Computed values

Crystal	Space group	System	Method	Remark	Calculated band gap [eV]	measured
Zr<sub>3</sub>RhCo<sub>2</sub>Ga<sub>3</sub>	P-62m	(10-10) surface, 12.0 Å thin film	HSE06	-	0.00	-
SiGe3C4	Amm2	-	PBEsol	-	1.94	-
PdNiCu2	R-3m	(10-10) surface, 5.2 Å film	HSE06	-	0.00	-
K2MnHgCl6	P-1	(110) surface, 3.6 Å film	HISS	not the ground state; doubtful: the cells may differ in a second way, such as a distortion that only some of them made, so their differences needn't come from the stated change	3.79	-
W<sub>2</sub>SeTe<sub>3</sub>	Cm	free-standing 2D crystal, 1-layer	HSEsol	-	1.58	-
Co<sub>2</sub>PtPd	P4/mmm	(110) surface, 3.7 Å thin film	HSE06	-	0.00	-
Sr<sub>3</sub>Au<sub>4</sub>Al<sub>2</sub>	C2/m	(010) surface, 4.6 Å thin film	HISS	-	0.00	-
MnCrCo<sub>2</sub>Ge<sub>2</sub>	C2/m	-	N12	-	0.00	-
TaVMo<sub>2</sub>O<sub>11</sub>	R3m	-	HSE03	-	2.34	-
Nb<sub>2</sub>MoNi	P4/mmm	(110) surface, 6.8 Å thin film	r2SCAN	-	0.00	-
NbRh<sub>2</sub>Al<sub>3</sub>	-	thin film exposing the (110) face, thickness: approx. 8 Å, indexing: ordered cell, substitution: Ag for outermost Al	PBEsol	-	0.00	-
RbNa2TaSe4	I-42m	(100) surface, 7.5 Å film	r2SCAN+D3(BJ)	-	2.56	-
Fr<sub>2</sub>Se	Fm-3m	(110) surface, 11.9 Å thin film	GAM	-	0.79	-
Mg<sub>2</sub>LaPt	Cmcm	(010) surface, 5.2 Å thin film	r2SCAN	-	0.00	-
Mg<sub>4</sub>Ag<sub>3</sub>	I4/mmm	(100) surface, 8.3 Å thin film	HISS	-	0.00	-
Ga5PAs4	I-4m2	-	PBEsol	-	0.66	GaP0.2As0.8 (alloy, F-43m): band gap = 1.65 eV (300 K, direct, electroreflectance)